Computed values

C2H6 adsorbed on hydroxylated rutile SnO2(110), with 4.7 terminal OH and 4.7 bridging OH per nm², coverage 0.78 per nm², intact | r²SCAN+rVV10 | Bader net charge on the adsorbed molecule or its fragments 0.00 e | shift in the local vacuum level above the surface upon adsorption -0.02 eV
polar orthorhombic (Pca21) ZrO2 with Y on 12.5% of the cation sites and compensating vacancies on 3.12% of the O sites, uniform switching with polar-spacer interchange, (001) film, ε_biax = +2%, one quasirandom Zr28Y4O62 cell | r²SCAN+rVV10 (remark: this method missed its lab check; a more distorted form of the stress-free polar phase is lower; real films switch at far lower fields) | intrinsic coercive field from the maximum slope of the switching path, forward 4.8 MV/cm | intrinsic coercive field from the maximum slope of the switching path, backward 3.5 MV/cm
amorphous In-Ga oxide (In:Ga = 1:1), Ga atom (bonded to 5 O at 1.84 to 2.04 Å), defect-free, quenched sample 7 | LAK on r²SCAN geometries (remark: such values missed their lab check; a learned potential made the glass) | ⁷¹Ga NMR quadrupolar coupling parameter C_Q 7.5 MHz
amorphous In-Zn mixed oxide with a molar In-to-Zn ratio of 5:1, O atom (bonded to 1 In and 3 Zn at 1.97 to 2.09 Å), defect-free, melt-quenched sample 3 | r²SCAN with semicore states (remark: such values missed their lab check; a learned potential made the glass; the sign means little, as η is near 1) | ¹⁷O C_Q -2.72 MHz
single interstitial Ru atom in a-MgAl2O4, charge: +1, configurational average over supercells | HSE06 on r²SCAN geometries (remark: not checked against measurements; a learned potential made the glass; a lower path may be missing) | energy barrier to migrate 10 Å from the most stable site 2.21 eV
monoclinic (P21/c) ZrO2 with uncompensated vacancies on 1.56% of the O sites, clamped to the polar phase's (111) plane at +2% biaxial strain, in its own lowest orientation, Zr32O63 cell | HSE06 on r²SCAN+rVV10 geometries (remark: not checked against measurements) | energy above the polar Pca2_1 film -13.8 meV per formula unit
adsorbate-free GaSb(110), neutral Zn atom on Ga's site, periodic surface cell, 1.58 nm² | r²SCAN+rVV10 (remark: this method missed its lab check) | E_seg(6→surface), negative = favourable 0.01 eV | subsurface segregation energy from layer 6 to layer 2, negative if favored 0.03 eV | segregation energy from the sixth atomic layer to the third atomic layer, negative if favourable 0.00 eV | segregation energy from the sixth to the fourth atomic layer, negative if favourable -0.01 eV
ordered Hf0.5Zr0.5O2 (Pc, No. 7), Sc(Hf)-Ti(Hf) associate, polar orthorhombic phase, Hf and Zr in alternate (001) planes, charge -1, atom: Ti with 7 O at 1.83 to 2.44 Å, part of the defect | HSE06 ΔSCF on r²SCAN geometries (remark: such values missed their lab check, which had only other elements) | Ti 2p BE shift referenced to the titanium-on-hafnium defect with charge 0 -0.28 eV
ordered Mg0.5Zn0.5O (Pmc21, No. 26), point defect Re(Zn), ordered alloy | DD-RSH-CAM | d_min(Re–O), q = +4 1.74 Å | distance of the Re atom from the lattice site, charge +4 0.26 Å | d_min(Re–O), q = +3 1.83 Å | distance of the Re atom from the lattice site, charge +3 0.29 Å | d_min(Re–O), q = +2 1.86 Å | distance of the Re atom from the lattice site, charge +2 0.34 Å
amorphous In-Zn mixed oxide with a molar In-to-Zn ratio of 1:1, Zn atom (bonded to 6 O; 2.90 Å from the defect) at interstitial H (charge +1; as a hydroxyl; nearest metals Zn at 2.5 Å, Zn at 2.5 Å, Zn at 2.5 Å, In at 2.7 Å and In at 2.8 Å) | LAK on r²SCAN geometries (remark: such values missed their lab check; a learned potential made the glass; includes a lasting rearrangement of the glass; the sign means little, as η is near 1) | zinc-67 quadrupolar coupling C_Q -10.1 MHz
Si vacancy near the SiO2/4H-SiC(1-100) interface, site bonded to 3 C + 1 O, 4H-SiC region, 0.2 Å from interface 2 | HSE06 (remark: one site in one model; a broken-symmetry spin state; this method missed its lab check) | isotropic C-13 hyperfine coupling of the atom with the largest spin density, charge state -1 124.0 MHz
the gas-phase ligand exchange Ti(CH3)Cl3 + SiH2Cl2 → TiHCl3 + SiHCl2CH3 | PBE0-D3(BJ)//ωB97X-D3(BJ) (remark: not checked against measurements) | ΔH_rxn at 298 K 2.8 kJ mol⁻¹